Relaxed structures from a DFT study of interstitial H at the perfect screw dislocation in GaAs (F-43m)

They can include metastable forms and reference structures, such as a clean host or a free molecule. Learned potentials proposed many of the starting structures, and made any amorphous part.

The defect in the dipole's cell (As288Ga288H, charge -1), relaxed in r2SCAN:
577
Lattice="21.2493 -19.6576 2.0034 20.655 19.6576 -2.0062 0 0 16.0337" pbc="T T T"
Ga 30.107 10.231 -0.969
As 13.846 9.338 -0.751
As 27.777 9.461 -0.756
Ga 13.842 6.887 -0.68
As 25.471 6.174 -0.564
Ga 16.158 10.176 -0.597
Ga 23.126 10.26 -0.567
As 16.157 12.63 -0.561
Ga 25.429 13.561 -0.591
As 18.513 6.121 -0.506
Ga 20.824 6.962 -0.488
As 20.812 9.418 -0.529
As 23.116 12.717 -0.504
Ga 18.464 13.475 -0.47
Ga 18.542 3.669 -0.364
As 18.443 15.928 -0.321
Ga 20.74 16.785 -0.291
Ga 33.944 0.363 -0.004
Ga 40.724 0.4 0.023
As 20.66 19.235 -0.028
Ga 5.787 0.485 0.113
As 25.706 -3.653 0.373
Ga 14.121 -2.956 0.379
Ga 28.027 -2.811 0.448
As 5.686 2.924 0.385
Ga 29.892 0.652 0.477
Ga 35.993 3.623 0.451
As 33.691 2.769 0.635
Ga 8.002 3.697 0.618
As 11.852 -3.883 0.693
As 8.009 6.161 0.73
As 30.418 -6.952 0.829
Ga 11.81 -6.299 0.774
Ga 31.289 6.953 0.908
As 10.339 9.395 0.979
As 31.292 9.413 0.986
As 9.459 -6.97 1.122
Ga 10.33 6.938 1.06
Ga 32.753 -6.227 1.22
As 28.94 6.263 1.22
Ga 12.679 10.141 1.223
As 32.737 -3.79 1.293
H 31.891 -1.151 1.33
As 12.727 2.783 1.327
Ga 28.969 3.841 1.308
Ga 26.616 10.283 1.289
As 15.02 6.085 1.371
Ga 24.306 6.995 1.446
As 17.328 9.374 1.425
As 24.298 9.453 1.421
As 26.616 12.745 1.364
Ga 14.994 13.434 1.44
Ga 7.039 -2.766 1.53
Ga 15.032 3.629 1.517
As 21.993 6.154 1.523
Ga 17.335 6.919 1.474
Ga 19.64 10.215 1.476
As 19.629 12.67 1.528
Ga 21.937 13.514 1.525
As 4.739 -3.637 1.587
Ga 35.036 -2.953 1.6
As 26.677 2.899 1.579
As 10.709 -0.568 1.659
As 19.711 2.849 1.676
Ga 22.016 3.697 1.661
As 21.902 15.967 1.684
Ga 12.944 0.368 1.914
Ga 26.6 0.423 1.881
As 17.498 -0.455 2.017
As 35.012 -0.499 1.993
As 24.327 -0.398 1.975
Ga 2.28 0.44 2.006
Ga 19.791 0.401 1.959
As 6.956 -0.331 2.097
Ga 37.293 0.364 2.056
As 20.005 -16.807 2.297
Ga 22.307 -15.952 2.31
As 22.198 -3.692 2.279
Ga 17.569 -2.906 2.268
Ga 24.501 -2.837 2.311
As 22.284 -13.498 2.445
As 19.924 -6.987 2.439
Ga 22.234 -6.143 2.439
As 15.268 -3.753 2.401
As 37.184 2.812 2.402
Ga 4.532 3.733 2.407
Ga 17.63 -12.739 2.497
Ga 24.595 -12.659 2.516
As 17.622 -10.281 2.545
As 24.595 -10.201 2.543
Ga 19.935 -9.442 2.491
Ga 15.279 -6.207 2.538
As 15.317 -13.573 2.602
As 26.917 -6.899 2.596
As 29.273 -3.615 2.591
Ga 10.61 -2.913 2.612
Ga 26.91 -9.354 2.673
As 9.174 3.012 2.72
Ga 12.966 -9.477 2.763
As 12.969 -7.027 2.775
Ga 29.252 -6.087 2.767
Ga 32.483 3.659 2.776
As 32.479 6.121 2.848
Ga 29.934 0.702 2.996
Ga 30.112 10.251 3.042
Ga 9.074 0.608 3.067
As 11.525 6.104 3.134
As 33.943 -7.079 3.224
Ga 8.289 -6.098 3.19
Ga 11.524 3.639 3.227
Ga 31.59 -2.927 3.316
As 30.126 3.093 3.314
Ga 13.848 6.901 3.34
Ga 27.775 7.026 3.274
As 13.844 9.354 3.275
As 27.78 9.479 3.27
As 8.314 -3.627 3.364
As 25.466 6.187 3.445
Ga 16.16 10.179 3.416
Ga 23.124 10.252 3.442
Ga 25.427 13.551 3.41
As 18.506 6.11 3.503
Ga 20.819 6.955 3.518
As 20.81 9.411 3.479
As 16.156 12.633 3.457
As 23.114 12.708 3.502
Ga 18.464 13.476 3.545
As 36.236 -3.771 3.582
As 16.218 2.808 3.582
Ga 18.53 3.654 3.646
Ga 25.492 3.729 3.562
Ga 38.532 -2.915 3.708
Ga 3.545 -2.831 3.652
As 23.184 2.889 3.683
As 18.437 15.93 3.697
Ga 20.733 16.788 3.725
As 27.86 -0.324 3.905
As 38.5 -0.465 3.992
As 3.385 -0.392 3.994
As 20.945 -0.425 3.988
Ga 16.262 0.37 3.961
Ga 23.219 0.439 3.956
Ga 40.776 0.401 4.024
As 20.654 19.236 4.014
As 13.933 -0.483 4.066
Ga 5.652 0.442 4.077
Ga 33.898 0.362 4.069
As 23.48 -16.769 4.29
Ga 18.832 -15.997 4.339
As 18.735 -3.728 4.287
Ga 21.034 -2.874 4.253
As 31.644 -0.555 4.275
Ga 18.762 -6.181 4.437
As 25.695 -3.634 4.379
Ga 14.077 -2.927 4.386
Ga 28.003 -2.761 4.437
As 5.708 2.91 4.395
As 18.805 -13.54 4.48
As 25.762 -13.471 4.527
Ga 21.115 -12.695 4.46
As 21.107 -10.239 4.498
Ga 23.422 -9.396 4.531
As 16.453 -7.02 4.528
As 23.414 -6.939 4.468
Ga 35.991 3.628 4.467
Ga 16.459 -9.474 4.567
Ga 25.73 -6.092 4.555
Ga 14.149 -12.755 4.651
Ga 28.076 -12.651 4.695
As 14.148 -10.304 4.718
As 28.079 -10.199 4.7
As 11.744 -3.661 4.679
As 33.689 2.782 4.66
Ga 7.997 3.835 4.678
As 30.415 -6.966 4.839
Ga 11.759 -6.146 4.775
As 7.988 6.256 4.754
Ga 30.407 -9.42 4.928
Ga 31.279 6.95 4.918
As 10.341 9.412 4.987
As 31.287 9.41 4.992
As 9.451 -6.943 5.139
Ga 10.335 6.956 5.065
Ga 32.768 -6.297 5.194
Ga 12.67 10.178 5.248
As 32.809 -3.879 5.257
As 28.943 6.216 5.252
Ga 26.602 10.296 5.302
As 12.721 2.733 5.367
Ga 28.934 3.766 5.373
As 15.017 6.065 5.384
As 17.329 9.37 5.435
As 24.293 9.45 5.431
As 26.599 12.747 5.378
Ga 7.059 -2.807 5.504
Ga 15.031 3.603 5.537
As 21.987 6.155 5.532
Ga 17.332 6.911 5.486
Ga 24.299 6.992 5.458
Ga 19.643 10.212 5.486
As 19.635 12.669 5.537
Ga 14.986 13.442 5.454
Ga 21.945 13.517 5.533
As 4.746 -3.653 5.588
Ga 35.08 -2.962 5.594
As 26.633 2.93 5.589
Ga 9.038 0.557 5.674
As 19.709 2.849 5.682
Ga 22.014 3.701 5.667
As 21.915 15.973 5.69
Ga 19.772 0.399 5.94
Ga 26.685 0.482 5.865
As 17.492 -0.463 5.966
As 35.13 -0.513 5.951
As 6.83 -0.386 6.028
As 24.393 -0.379 5.98
Ga 37.373 0.369 6.035
Ga 12.849 0.328 6.131
Ga 2.286 0.439 6.061
As 20.014 -16.809 6.306
Ga 22.312 -15.958 6.316
As 22.203 -3.684 6.293
Ga 17.56 -2.911 6.264
Ga 24.505 -2.822 6.326
As 15.261 -3.761 6.382
As 37.195 2.806 6.403
Ga 4.53 3.732 6.391
As 22.289 -13.503 6.453
Ga 17.63 -12.735 6.509
Ga 24.599 -12.66 6.526
Ga 19.937 -9.438 6.503
As 19.927 -6.983 6.452
Ga 15.277 -6.214 6.534
Ga 22.238 -6.138 6.451
As 15.318 -13.569 6.619
As 17.624 -10.277 6.559
As 24.591 -10.207 6.551
As 26.901 -6.926 6.598
As 29.222 -3.651 6.569
Ga 12.961 -9.478 6.738
Ga 26.909 -9.382 6.675
As 12.959 -7.024 6.723
As 9.17 2.872 6.653
Ga 29.223 -6.107 6.768
Ga 10.609 -3.014 6.827
Ga 32.428 3.638 6.791
As 31.627 -0.579 6.867
As 32.457 6.106 6.857
Ga 31.564 -3.007 7.133
As 10.694 -0.589 7.083
As 11.509 6.103 7.136
Ga 30.105 10.24 7.052
Ga 8.268 -6.105 7.212
Ga 11.48 3.641 7.203
As 33.92 -7.032 7.261
As 30.107 2.896 7.309
Ga 13.841 6.891 7.341
Ga 27.762 7.045 7.266
As 13.844 9.345 7.273
As 27.771 9.487 7.273
As 8.272 -3.648 7.404
Ga 16.158 10.179 7.424
Ga 25.431 13.56 7.429
As 18.515 6.12 7.514
As 25.461 6.188 7.457
Ga 20.826 6.962 7.531
As 20.815 9.417 7.491
Ga 23.128 10.26 7.453
As 16.154 12.634 7.463
As 23.118 12.717 7.515
Ga 18.463 13.475 7.549
As 36.223 -3.766 7.607
As 16.244 2.811 7.6
Ga 25.479 3.73 7.601
Ga 38.516 -2.912 7.724
Ga 3.561 -2.825 7.655
As 23.172 2.889 7.693
Ga 18.543 3.667 7.656
As 18.438 15.928 7.7
Ga 20.735 16.784 7.729
As 27.75 -0.394 7.927
Ga 33.785 0.309 7.874
Ga 23.208 0.437 7.941
As 38.448 -0.466 8.034
As 3.488 -0.381 8.015
As 20.916 -0.421 7.987
Ga 16.427 0.376 7.968
As 20.652 19.232 8.001
As 14.185 -0.505 8.055
Ga 40.726 0.398 8.051
Ga 5.79 0.485 8.134
Ga 29.953 0.578 8.241
As 23.475 -16.767 8.306
Ga 18.836 -15.994 8.347
As 18.72 -3.723 8.294
Ga 21.022 -2.87 8.26
Ga 18.751 -6.178 8.446
As 25.687 -3.657 8.385
Ga 14.122 -2.955 8.397
As 5.688 2.925 8.404
As 18.808 -13.54 8.486
As 25.764 -13.471 8.539
Ga 21.116 -12.698 8.466
As 21.107 -10.243 8.506
Ga 23.42 -9.402 8.541
As 16.439 -7.016 8.538
As 23.409 -6.949 8.478
Ga 28.001 -2.813 8.468
Ga 35.964 3.598 8.459
Ga 16.446 -9.474 8.577
Ga 25.723 -6.109 8.563
As 33.658 2.725 8.632
Ga 8.004 3.7 8.636
Ga 14.128 -12.75 8.661
Ga 28.072 -12.629 8.74
As 14.124 -10.285 8.725
As 28.077 -10.181 8.726
As 11.853 -3.88 8.711
As 8.011 6.165 8.748
As 30.404 -6.949 8.842
Ga 11.811 -6.295 8.793
Ga 30.41 -9.408 8.94
Ga 31.284 6.953 8.929
As 10.337 9.406 8.995
As 31.29 9.413 9.004
As 9.46 -6.963 9.141
Ga 10.331 6.946 9.077
Ga 32.715 -6.153 9.2
As 28.937 6.256 9.234
Ga 12.667 10.187 9.227
As 32.704 -3.685 9.255
As 12.727 2.784 9.345
Ga 28.956 3.831 9.309
Ga 26.614 10.289 9.321
As 15.021 6.086 9.388
As 17.328 9.376 9.444
As 24.297 9.456 9.443
As 26.616 12.749 9.388
Ga 14.976 13.463 9.45
Ga 7.041 -2.766 9.548
Ga 15.033 3.63 9.535
As 21.992 6.154 9.545
Ga 17.335 6.921 9.493
Ga 24.304 6.999 9.47
Ga 19.64 10.216 9.495
As 19.628 12.671 9.547
Ga 21.936 13.514 9.543
As 4.741 -3.638 9.607
Ga 35.025 -2.922 9.591
As 26.663 2.904 9.585
As 10.71 -0.567 9.676
As 19.711 2.848 9.698
Ga 22.015 3.698 9.684
As 21.9 15.966 9.702
As 34.871 -0.489 9.941
Ga 12.944 0.369 9.933
Ga 26.607 0.43 9.901
As 17.498 -0.456 10.039
As 24.333 -0.396 9.986
Ga 2.275 0.439 10.029
Ga 19.79 0.401 9.986
Ga 37.19 0.36 10.032
As 6.959 -0.331 10.116
As 20.004 -16.809 10.32
Ga 22.306 -15.954 10.33
As 22.195 -3.693 10.296
Ga 17.57 -2.907 10.289
Ga 24.497 -2.836 10.33
As 15.269 -3.754 10.419
As 37.154 2.804 10.415
Ga 4.532 3.733 10.425
As 22.282 -13.5 10.464
Ga 17.619 -12.75 10.513
Ga 24.593 -12.661 10.534
Ga 19.931 -9.447 10.509
As 19.921 -6.991 10.456
Ga 22.232 -6.145 10.457
As 15.304 -13.591 10.614
As 17.617 -10.289 10.562
As 24.592 -10.204 10.561
As 26.909 -6.906 10.611
Ga 15.279 -6.208 10.556
As 29.263 -3.627 10.577
Ga 10.612 -2.912 10.631
Ga 26.905 -9.358 10.69
As 9.175 3.014 10.738
Ga 12.965 -9.479 10.781
As 12.969 -7.028 10.793
Ga 29.237 -6.083 10.781
Ga 30.134 0.56 10.765
Ga 32.461 3.634 10.775
As 32.474 6.101 10.858
Ga 9.076 0.61 11.085
As 11.524 6.109 11.149
Ga 30.112 10.245 11.062
As 33.914 -7.019 11.218
Ga 8.29 -6.097 11.211
Ga 31.563 -2.792 11.24
As 30.128 2.967 11.241
Ga 11.524 3.643 11.244
Ga 13.845 6.914 11.348
Ga 27.786 7.005 11.297
As 13.837 9.372 11.275
As 27.784 9.464 11.292
As 8.315 -3.626 11.383
Ga 16.154 10.192 11.428
Ga 25.425 13.553 11.431
As 18.506 6.11 11.52
As 25.47 6.185 11.465
Ga 20.818 6.956 11.538
As 20.809 9.412 11.498
Ga 23.123 10.253 11.462
As 16.145 12.647 11.464
As 23.114 12.709 11.521
As 36.206 -3.741 11.596
As 16.219 2.807 11.6
Ga 25.497 3.727 11.576
Ga 18.455 13.485 11.556
Ga 38.508 -2.905 11.719
Ga 3.543 -2.832 11.67
As 23.189 2.886 11.703
Ga 18.531 3.654 11.666
As 18.424 15.939 11.706
Ga 20.724 16.79 11.738
As 27.947 -0.309 11.846
As 38.426 -0.455 11.985
As 3.386 -0.393 12.012
As 20.959 -0.425 12.01
Ga 16.261 0.369 11.981
Ga 23.24 0.434 11.978
Ga 40.723 0.399 12.032
As 20.635 19.239 12.014
As 13.933 -0.484 12.084
Ga 33.704 0.281 12.063
Ga 5.652 0.442 12.094
As 23.478 -16.77 12.309
As 18.737 -3.729 12.306
Ga 21.038 -2.874 12.273
As 31.496 -0.629 12.323
Ga 18.809 -16.006 12.353
As 25.703 -3.634 12.39
Ga 14.077 -2.929 12.404
Ga 28.007 -2.738 12.412
As 5.709 2.909 12.412
As 18.795 -13.548 12.496
As 25.763 -13.471 12.544
Ga 21.107 -12.7 12.476
As 21.104 -10.243 12.515
Ga 23.419 -9.398 12.548
As 16.453 -7.024 12.546
As 23.414 -6.94 12.486
Ga 18.761 -6.183 12.455
Ga 35.949 3.605 12.485
Ga 16.455 -9.48 12.584
Ga 25.732 -6.091 12.571
Ga 14.141 -12.768 12.666
Ga 28.076 -12.647 12.713
As 14.145 -10.314 12.734
As 28.081 -10.195 12.716
As 11.744 -3.663 12.697
As 33.65 2.738 12.663
Ga 7.997 3.836 12.695
Ga 11.759 -6.149 12.793
As 7.988 6.257 12.77
Ga 30.407 -9.405 12.945
As 30.419 -6.951 12.852
Ga 31.286 6.928 12.932
As 10.341 9.416 13.003
As 31.288 9.393 13.008
Ga 10.335 6.96 13.082
As 9.451 -6.947 13.158
Ga 32.765 -6.238 13.214
As 32.789 -3.815 13.223
As 28.967 6.141 13.252
Ga 12.672 10.18 13.256
Ga 26.605 10.289 13.318
As 12.72 2.733 13.383
Ga 28.972 3.663 13.352
As 15.014 6.069 13.392
As 17.325 9.373 13.445
As 24.294 9.446 13.449
As 26.6 12.742 13.395
Ga 7.059 -2.808 13.522
As 21.989 6.154 13.55
Ga 17.329 6.915 13.499
Ga 24.302 6.987 13.476
Ga 19.638 10.216 13.5
As 19.631 12.673 13.548
Ga 14.982 13.45 13.469
Ga 21.941 13.52 13.547
As 4.745 -3.652 13.606
Ga 35.052 -2.933 13.627
As 26.648 2.914 13.597
Ga 15.029 3.606 13.55
Ga 9.039 0.557 13.69
As 19.714 2.848 13.7
Ga 22.02 3.699 13.684
As 21.911 15.976 13.701
Ga 26.764 0.469 13.832
As 17.496 -0.464 13.983
As 35.045 -0.477 13.961
As 6.831 -0.387 14.044
As 24.447 -0.38 13.992
Ga 19.779 0.398 13.957
Ga 37.31 0.366 14.05
Ga 12.847 0.328 14.147
Ga 2.273 0.44 14.069
As 19.999 -16.81 14.32
Ga 22.301 -15.961 14.331
As 22.214 -3.683 14.312
Ga 17.561 -2.911 14.281
Ga 24.521 -2.823 14.341
As 15.261 -3.763 14.399
As 37.182 2.809 14.418
Ga 4.527 3.731 14.406
As 22.285 -13.505 14.469
Ga 17.618 -12.745 14.526
Ga 24.596 -12.66 14.541
Ga 19.933 -9.442 14.52
As 19.928 -6.984 14.47
Ga 22.241 -6.138 14.468
As 15.305 -13.585 14.635
As 17.62 -10.284 14.575
As 24.592 -10.206 14.567
As 26.91 -6.92 14.616
Ga 15.276 -6.217 14.551
As 29.235 -3.635 14.574
Ga 26.911 -9.378 14.692
As 12.959 -7.03 14.739
As 9.17 2.871 14.669
Ga 12.959 -9.487 14.755
Ga 29.234 -6.092 14.783
Ga 10.608 -3.015 14.843
Ga 32.445 3.608 14.796
As 32.46 6.086 14.877
As 10.693 -0.59 15.099
Ga 8.268 -6.107 15.229
Ga 31.586 -3.055 15.168
Ga 11.48 3.641 15.218
As 11.509 6.102 15.151
As 33.922 -7.032 15.267
Ga 27.779 7.01 15.261
As 8.271 -3.65 15.421
As 30.129 2.86 15.355
As 36.218 -3.756 15.624
As 16.242 2.813 15.613
Ga 25.498 3.716 15.616
Ga 38.513 -2.906 15.741
Ga 3.558 -2.823 15.67
As 23.184 2.886 15.708
As 31.768 -0.738 15.903
Ga 23.233 0.434 15.945
As 38.444 -0.459 16.034
As 3.484 -0.379 16.023
As 20.933 -0.42 15.999
As 27.781 -0.398 15.959
Ga 16.425 0.377 15.981
As 14.184 -0.506 16.07
As 23.471 -16.767 16.319
As 18.723 -3.722 16.31
Ga 21.027 -2.869 16.274
Ga 18.825 -15.995 16.361
As 18.805 -13.54 16.502
Ga 21.115 -12.698 16.481
As 21.109 -10.243 16.522
As 23.414 -6.946 16.495
Ga 18.752 -6.177 16.461
As 25.763 -13.472 16.555
Ga 16.445 -9.475 16.593
Ga 23.422 -9.401 16.557
As 16.44 -7.017 16.555
Ga 25.73 -6.105 16.579
Ga 14.126 -12.756 16.678
As 14.124 -10.289 16.742
As 28.077 -10.183 16.742
Ga 28.07 -12.63 16.757
Ga 30.409 -9.41 16.958
